[r2SCAN+rVV10] Fm3̄m Au(100)/I4₁/a BaWO₄(001) (remark: this method failed a lab check: work of separation): work of separation = 0.534 J/m²
[r2SCAN+rVV10] R3̄m KDyS₂(0001)/I4̄2d CuGaSe₂(101): work of separation = 0.242 J/m², shortest distance across = 3.15 Å, interface dipole = -2.59 eV
[r2SCAN+rVV10] F4̄3m ZnSe(110)/P4₂/mnm MnF₂(100): work of separation = 0.286 J/m², shortest distance across = 2.20 Å, interface dipole = -0.250 eV
[r2SCAN+rVV10] R3̄m Bi(0001)/Amm2 BaTiO₃(010) (remark: this method failed a lab check: work of separation): work of separation = 0.355 J/m²
[r2SCAN+rVV10] P6₃/mcm Hf₅Si₃(101̄0)/Fm3̄m Cu(110), fit 3: work of separation = 3.57 J/m², shortest distance across = 2.49 Å, contact potential = -0.442 eV
[r2SCAN+rVV10] Fm3̄m Ca(111)/Fm3̄m ThO₂(111) (remark: this method failed a lab check: work of separation): work of separation = 1.18 J/m²
[r2SCAN+rVV10] P6₃/mmc Pt₂Si₃(101̄0)/P4/nmm SrHBr(001) (remark: this method failed a lab check: work of separation): work of separation = 0.265 J/m²
[r2SCAN+rVV10] Im3̄m Ta(110)/I4/mcm Ta₂Ni(211), fit 2: work of separation = 4.96 J/m², shortest distance across = 2.32 Å, contact potential = 0.366 eV
[r2SCAN+rVV10] Fm3̄m Ca(110)/Cmc2₁ Mg₂PN₃(100) (remark: this method failed a lab check: work of separation): work of separation = 1.14 J/m²
[r2SCAN+rVV10] Immm Nb₃B₄(011)/Pnnm FeSe₂(010) (remark: this method failed a lab check: work of separation): work of separation = 3.10 J/m²
[r2SCAN+rVV10] R3̄m MgCN₂(011̄2)/I4₁/a CaMoO₄(101): work of separation = 0.592 J/m², shortest distance across = 2.12 Å, interface dipole = 0.262 eV
[r2SCAN+rVV10] Cc Cu₂GeS₃(010)/P4₂/nmc ZrO₂(100): work of separation = 1.23 J/m², shortest distance across = 1.83 Å, interface dipole = 2.58 eV